Simulation summary

formula & space group & system & method & remark & result \\
\hline
RuFeTe4 & P2/m & S substituting for Te (STe) (3-fold site), 1 in every 16 substituted & WC & doubtful: it includes the strain energy of another functional's geometry & energy of substitution 0.22 eV \\
Rh$_{6}$CuAl$_{5}$ & C2/m, monoclinic & point defect Cu$_\text{Rh}$ (q = 0) (next to 6 Al and 2 Cu), 36-atom supercell, referenced to the pure elements & MS1 & doubtful: it includes the strain energy of another functional's geometry & formation energy E$_{f}$ 1.38 eV \\
TaTcIrAl & F$\bar{4}$3m, cubic & - & DFT-HSE06 & doubtful: it includes the strain energy of another functional's geometry & ΔE$_{f}$ -0.98 eV/atom \\
In$_{7}$GaP$_{6}$As$_{2}$ & P3m1, trigonal & point defect Sn$_\text{In}$ (site 7 of 7), substituted fraction x = 1/21 & PET-OMat-S (machine-learned potential) & - & energy of substitution 0.64 eV \\
Ru$_{3}$GaAl$_{2}$ & Cmmm, orthorhombic & point defect V$_\text{Ru}$ (q = 0) (next to 6 Al and 2 Ga), supercell of 24 atoms & v2-sregTM & - & density of states within about 0.4 eV of the Fermi energy 0.748 states/eV per atom \\
LaCuAuGe$_{2}$ & I$\bar{4}$m2, tetragonal & - & TM & doubtful: it includes the strain energy of another functional's geometry & ΔE$_{f}$ -0.63 eV/atom \\
BaAl2S4 & P4/nbm & - & r2SCAN+SOC & - & direction-averaged hole mass m$_{h}$ (harmonic mean) 0.955 m₀ \\
La2C2N4O & C2/c & Br substituting for O, 1 in 6 & MS0 & doubtful: it includes the strain energy of another functional's geometry & energy of substitution 5.70 eV \\
TiS$_{2}$I$_{2}$ & - & point defect Sb$_\text{S}$ (site 1 of 2) in a sheet, substituted fraction x = 1/12 & DFT-PBEsol & - & total magnetic moment per cell 1 μB; maximum site-projected spin moment 0.159 μB \\
Mo2Te2SeS & - & sheet & DFT-HSE06 & - & unit-cell edge length a 3.355 Å; lattice parameter b 5.775 Å; average nearest-neighbor distance 2.512 Å; geometric thickness (center to center of the outermost atoms) 3.780 Å; S–neighbour distance averaged over the 3 closest atoms 2.395 Å; Te–neighbour distance averaged over the 3 closest atoms 2.702 Å \\
Pb2Sn3HgTe6 & P-1 & Ga substituting for Pb, 1 in 6 & DFT (LDA) & - & density of states within about 0.4 eV of the Fermi energy 0.333 states/eV per atom \\
ordered Cd$_{0.25}$Zn$_{0.75}$O & Pmm2, orthorhombic & point defect Ni$_\text{Zn}$ (site 2 of 2), substituted fraction x = 1/12 & DFT-r2SCAN & - & total magnetic moment per cell 2.031 μB; maximum site-projected spin moment 1.636 μB \\
(110) ordered Ba$_{0.25}$Sr$_{0.75}$S surface & P4/mmm, tetragonal & 6.1 Å slab & DFT-r2SCAN & - & electron affinity (EA) 1.50 eV \\
(010) Y$_{6}$GeTe$_{3}$Se$_{2}$ surface & C2/m, monoclinic & 12.4 Å slab & DFT-HSE06 & - & density of states within about 0.2 eV of the Fermi energy 0.480 states/eV per atom \\
PuMn$_{2}$Si$_{2}$ & I4/mmm, tetragonal & - & DFT-r2SCAN & - & density of states within about 0.2 eV of the Fermi energy 0.952 states/eV per atom; near-E$_{F}$ spin polarization 29.31 %; maximum site-projected spin moment 4.682 μB \\
Ca$_{2}$PoTe & P4/mmm, tetragonal & - & GAM & - & compression modulus 30 GPa \\
Hf$_{2}$MnIr & Fm$\bar{3}$m, cubic & point defect V$_\text{Hf}$ (q = 0), 32-atom supercell, referenced to the pure elements & DFT-r2SCAN & - & formation energy E$_{f}$ 4.53 eV \\
A15 V$_{3}$Pt & Pm$\bar{3}$n, cubic & point defect Ru$_\text{V}$, substituted fraction x = 1/24 & DFT-r2SCAN & - & density of states within about 0.4 eV of the Fermi energy 1.128 states/eV per atom \\
(100) Hf$_{2}$CuGa$_{2}$ surface & P4/mbm, tetragonal & 9.5 Å slab & PET-OMAD-S (machine-learned potential) & - & surface energy per unit area 2.03 J m⁻² \\
(001) Zr$_{2}$Nb surface & P4/nmm, tetragonal & 11.3 Å slab & DFT-PBEsol & - & density of states within about 0.2 eV of the Fermi energy 1.555 states/eV per atom \\
BaY$_{2}$S$_{3}$ & P$\bar{3}$m1, trigonal & point defect Br$_\text{S}$ (next to 3 Ba and 3 Y), Br doping level: 8.33% & r2SCAN+D3(BJ) & - & density of states within about 0.4 eV of the Fermi energy 0.377 states/eV per atom \\
Y$_{4}$SiPSe$_{2}$ & P2/m, monoclinic & - & DFT-PBEsol & - & cell volume per atom 23.2 Å3/atom \\
Cu$_{2}$In$_{2}$S$_{3}$Te & C2, monoclinic & point defect Zn$_\text{Cu}$, substituted fraction x = 1/8 & DFT-r2SCAN & - & calculated widest gap in the density of states around E$_{F}$ 0.245 eV; calculated E$_{LUMO}$ − E$_{HOMO}$ 0.000 eV \\
ThS$_{2}$ & Fm$\bar{3}$m, cubic & point defect V$_\text{Th}$ (q = 0), in the sulfur-rich limit, using a cell of 48 atoms & DFT (LDA) & doubtful: it includes the strain energy of another functional's geometry & formation energy E$_{f}$ 4.90 eV \\